Computed values

Within HSE, CdTi2C MAX phase (r2SCAN structure) is found to have an average Fermi velocity of 6.29 ×10⁵ m/s.
Within GGA-PBEsol, Be-doped anatase TiO2 with 1 Be on the Ti sublattice and 2 H at interstitial sites per 16 f.u. (lowest arrangement found, stress-free, space group P1) (remark: not checked against measurements) is found to have a lowest Γ-point optical phonon frequency (50-atom cell, no LO-TO splitting) of 72 1/cm and a maximum zone-center optical frequency ω_max for the 50-atom cell excluding LO-TO splitting of 3127 1/cm.
Within r2SCAN ΔSCF on r2SCAN+rVV10 geometries, a Si atom (in a molecule with no bond to the surface; bonded to 3 O and C) of intact adsorbed (3-aminopropyl)triethoxysilane on a-SiO2 (4.1 OH/nm²) (coverage 0.69 per nm²) (remark: its lab check passed, but had no case like this; one small patch, and a learned potential made the glass; the surface is metastable, as it has a lower form) is found to have a BE(Si 2p3/2) relative to E_vac of the surface prior to adsorption (single-line experimental calibration) of 107.60 eV, an EB(Si 2p3/2) − EB(substrate Si 2p3/2) of -1.26 eV, an initial-state component of the Si 2p3/2 binding energy shift with respect to the substrate line of -1.14 eV and a final-state term of ΔEB(Si 2p3/2) relative to the substrate peak of -0.12 eV.
Within r²SCAN, S_O in monoclinic HfO2 (on the O site with 3 Hf neighbours at a mean 2.08 Å, net spin 0 μB at charge +2 and 1 μB at charge +1) (remark: it has rearranged away from the named sites; one charge is never the lowest (negative U); from an extrapolated curve; such barriers missed their lab check, and real ones can be far lower) is found to have a classical thermal barrier for electron capture from the 1D configuration-coordinate model, starting charge state +2 of 0.15 eV.
Within HSE, Al_Si in beta-Si3N4 in P63/m (charge 0, spin 1/2, about Cs symmetry, nucleus: Si with 4 N at 1.72 to 1.74 Å, 4.31 Å from the atom with the most spin, mean of 2 alike) (remark: the isotropic part lacks core polarization) is found to have a ²⁹Si Fermi contact term of 1.27 MHz and an axial component b of the ²⁹Si hyperfine tensor (A∥ = a + 2b) of -0.15 MHz.
the Ia-3 phase of In2O3 with silicon incorporated at 3.12% of its indium sites (9.5×10²⁰ dopants per cm³) (periodic array of neutral dopants, site beside 6 O, at the undoped r2SCAN lattice, site symmetry -3, no spin-orbit coupling) was studied in r²SCAN (remark: not checked against measurements; another form is close in energy, and other methods may prefer it), where its doping-induced shift of the lowest sublevel of the split valence band edge equals -0.280 eV, its spectral weight carried by the lowest component of the split valence band maximum equals 8 %, its ΔE on doping of the 2nd-lowest split VBM level equals 0.031 eV and its second-lowest-sublevel spectral weight of the split valence band edge Ev equals 81 %.
Within r²SCAN, GaAs in F-43m (in uniaxial strain normal to (110), lateral lattice held) is found to have a small-strain constrained modulus of 143 GPa.
atomic hydrogen incorporated interstitially just below the Si-terminated (110) facet of Mo3Si (1.5 H atoms/nm², most stable site up to 2.15 Å deep) was studied in rev-vdW-DF2, where its largest atomic displacement in the host lattice equals 0.12 Å and its host strain energy E_strain equals 0.22 eV.